MEAM (force field) predicts that 3C-SiC in F-43m has an arithmetic mean of the Voigt and Reuss shear moduli of 131.1 GPa, a VRH Young's modulus of 330.6 GPa, a mixing energy relative to Si and C in the Fd$\bar{3}$m structure of -375.3 meV atom⁻¹, a Poisson's ratio ν$_{H}$ in the Hill approximation of 0.261, an aggregate compressional wave velocity V$_{P}$ of 11.23 km/s and a polycrystalline transverse sound velocity of 6.387 km/s. In experiments on SiC (F-43m), the shear modulus is 168.3 GPa (β, cubic), the Young's modulus is 480 GPa (β, single crystal, whisker), the Poisson's ratio is 0.16 (beta, ceramic, sintered, about 93% dense) and the longitudinal speed of sound is 11.2 km/s (cubic). In experiments on SiC (phase not stated), the transverse speed of sound is 7485 m/s (ceramic).
PET-OMat-S (machine-learned potential) gives Al$_{10}$MoNb in #148 an arithmetic mean of the Voigt and Reuss shear moduli of 80.52 GPa, a VRH Young's modulus of 192.5 GPa, an elastic constant C$_{11}$ of 185.4 GPa, an elastic constant C$_{12}$ of 29.72 GPa, an elastic constant C$_{13}$ of 78.10 GPa and an elastic constant C$_{33}$ of 228.8 GPa.